PET-OMat-S (machine-learned potential) gives La8As2PNS3 (C2/m, no. 12) a shear modulus (Hill average) of 38.19 GPa, a Young's modulus (Hill average) of 95.90 GPa, a highest zone-centre vibration of the computed cell of 272.3 cm⁻¹, an energy of mixing from La8P3NS3 and La8As3NS3 in the R-3m structure of 1.702 meV/atom, a Poisson's ratio (Hill average) of 0.256 and a longitudinal speed of sound in a polycrystal of 4.572 km/s. r2SCAN gives a neutral Si antisite on the Sn site (site 4 of 4) in Si3GeSn2 (P3m1, no. 156) (36-atom cell, μi = μi(pure element)) a formation energy of -0.21 eV. HSE06 gives barium copper oxide (Ba2Cu3O5) (Immm, no. 71) (remark: doubtful: it includes the strain energy of another functional's geometry) a formation energy of -1.31 eV/atom. r2SCAN predicts that a (110)-oriented surface of Hf-Co-Ni-In compound HfCoNiIn (F-43m, no. 216) (6.6 Å thick film) has a density of states within about 0.2 eV of the Fermi level of 0.436 states/eV per atom, a spin polarisation near the Fermi level of 2.38 % and a largest spin moment on one atom of 1.562 μB. SevenNet-0 (machine-learned potential) gives a (11-20)-oriented surface of cesium potassium cadmium phosphide (Cs2K2CdP2) (R-3m, no. 166) (8.6 Å thick film) a surface energy of 0.18 J/m2. r2SCAN gives a neutral As monovacancy in sodium beryllium arsenide (NaBeAs) (P63/mmc, no. 194) (54-atom supercell) a mean outward shift of the defect site's first shell of neighbours of -0.045 Å and a largest shift of a host atom of 0.045 Å. r2SCAN gives a (101) film of WGe2 (about 12 Å thick) a computed band gap of 0.00 eV. PBEsol predicts that a (100)-oriented surface of potassium thallium sulfide (KTlS) (P21/m, no. 11) (22.2 Å thick film) has a surface energy of 0.19 J/m2.